low-density a-InGaZnO₄ (ρ = 5.53 g/cm³), Ga atom (bonded to 4 O at 1.85 to 1.87 Å), defect-free, quenched sample 4; r2SCAN with semicore states (remark: such values missed their lab check; a learned potential made the glass; the sign means little, as η is near 1); ⁷¹Ga quadrupolar coupling constant C_Q: 8.3 MHz